| formula | space group | system | theory | remark | highest phonon wavenumber at q = 0 (without LO–TO splitting) [1/cm] |
|---|---|---|---|---|---|
| monoclinic Br1 S1 Sb1 | No. 12 | under an applied pressure of 2 GPa | HSE06+D3 | without LO-TO splitting | 335 |